First-principles data

| compound | symmetry | case | method | remark | result |
|---|---|---|---|---|---|
| α-cristobalite SiO2(101) with 4.9 single silanols per nm² | - | gain peak (mostly the O-H stretch of weakly hydrogen-bonded OH bonded to Hf and Si) in the infrared difference spectrum (after less before, reacting groups only, field normal to the surface, 20 cm-1 line width) of the step O-HfI3* + NH3 → O-HfI2(NH2)* + HI (earlier: HfI4 binds at O-H and loses I as HI), 1.6 nm² cell | r2SCAN+rVV10 | not checked against measurements; the product may have lower forms | height-matched single-line IR intensity gained per simulation cell 19 km/mol |
| IGZO | R3m | cleavage along the (0001) plane, ordered-cation R3m structure, cleavage between layers spaced 1.96 Å, terminations O and mixed Ga/O | r2SCAN | not checked against measurements; a lower structure may be missing; may depend on the slab's thickness | relaxed cleavage energy (sum over both faces, 1×1 cell) 3.41 J/m2 |
| hydroxyl-covered monoclinic HfO2(001) with a bridging OH density of 7.6 × 10¹⁴ cm⁻² | - | surface O atom (bonded to 2 Hf, and to Ta of the adsorbate; 0.1 Å below the adsorbate-free surface's top heavy atom) beside the adsorbed product of the step O-H* + Ta(NMe2)5 → O-Ta(NMe2)4* + HNMe2, adsorbed at a surface density of 0.95 × 10¹⁴ per cm² | HSE06 ΔSCF on r2SCAN+rVV10 geometries | its lab check passed, but had no case like this; the product may have lower forms | O 1s binding energy (referenced to the vacuum level of the adsorbate-free surface, calibrated to one measured line) 534.80 eV; O 1s binding energy shift relative to the substrate peak -0.51 eV |
| Al(CH3)2Cl* → Al(CH3)2* + Cl* on Al/Rh-terminated RhAl(110) with 5.9 Cl/nm² preadsorbed | - | surface cell area 1.01 nm² | RPBE//rev-vdW-DF2 | only an estimate, as no saddle converged | TS energy vs. gas-phase reactant 1.36 eV; ΔEa,app (covered − clean), with gas-phase reference states 1.77 eV |
| Mo54N36O10 in the amorphous state | - | melt-quenched, static structure | LDA + Kubo-Greenwood on PBEsol geometries | the same calculation in r2SCAN missed its lab check on glasses; not fully relaxed; a learned potential made the glass | resistivity at 0 K 215 μΩ·cm |
| the reaction Si3H8* → SiH3SiHSiH3* + H* on Si-terminated tetragonal WSi2(112) precovered with 6.4 Br per nm² | - | 1.24 nm² cell | r2SCAN+rVV10//rev-vdW-DF2 | the same calculation in rev-vdW-DF2 missed its lab check on clean surfaces' barriers; the surface itself rearranges; the layer has a lower arrangement that the search missed; the layer rearranges into a higher form than its reference, and a lower one may exist | activation energy (Ea) relative to the adsorbed reactant state 1.00 eV |
| the reaction HCOOH* + Cl* → HCOO* + HCl* on Ir(111) precovered with 7.8 Cl per nm² | - | 1.03 nm² cell | RPBE//rev-vdW-DF2 | not checked against measurements; the search may have missed a lower arrangement of the layer | ΔE_rxn (species adsorbed separately) 0.51 eV |
| amorphous mixed oxide of indium, gallium and zinc in the atomic proportions 2:3:1 | - | O atom (neighbours Ga at 1.89 Å (which has 4 O), Zn at 2.02 Å (4 O), Zn at 2.04 Å (4 O), In at 2.13 Å (5 O); 2.64 Å from the defect) at an O vacancy (charge +2; the missing O was bonded to 2 In and 2 Ga; nearest metals Ga at 2.2 Å, In at 2.4 Å, In at 2.5 Å, Ga at 3.0 Å and Ga at 3.3 Å) | HSE06 on r2SCAN geometries | such values missed their lab check; a learned potential made the glass | ¹⁷O quadrupole coupling C_Q (eQV_zz/h) 3.64 MHz; ηQ 0.59 |
| bare rutile TiO2(110) | - | ordered monolayer of the sulfonic acid C10H5F17O3S (R-SO3H → RSO3* + H*, R = 1H,1H,2H,2H-perfluorodecyl, H* on a surface anion) | BEEF-vdW on rev-vdW-DF2 geometries | this kind of calculation missed its lab check; sensitive to the slab's thickness | packing density with the lowest energy per molecule among 2.09, 2.61 and 3.49 2.09 molecules/nm² |
| the reaction Mo((CH3)3CN)2(N(CH3)2)2* → Mo((CH3)3CN)2(CH3NCH2)(N(CH3)2)* + H* on Mo(110) precovered with 14.3 Al per nm² | - | 1.75 nm² cell | RPBE//rev-vdW-DF2 | the reactant is unbound in this method, so this means little | activation energy (Ea) relative to the adsorbed reactant state 1.22 eV |
| solid Tl(diglyme)(hfac) | - | molecular solid crystallizing in Pnma with 4 formula units in the primitive cell | rev-vdW-DF2 | this method missed its lab check on differences between like compounds; probably too high, as the crystal has no thermal expansion or disorder; a very soft mode may overstate the entropy and pressure | ΔS_sub(298 K, 1 bar) 240 J/(mol K) |
| interstitial O near the interface of amorphous HfO2 on amorphous In3GaZn2O8 | - | 5.4 Å into the amorphous In3GaZn2O8 from interface 2, bonded to 2 O at charge +2, bonded to 2 In + 1 Zn at charge -2 | HSE06 | one site in one model; shallow levels aren't counted; includes a wider rearrangement of the stack; the defect moves or rebonds away from this site; its depth differs with its charge | lowest-formation-energy charge state with the Fermi level at the valence band edge of amorphous In3GaZn2O8 2 e; equilibrium defect charge in the n-type limit, EF = EC of amorphous In3GaZn2O8 -2 e |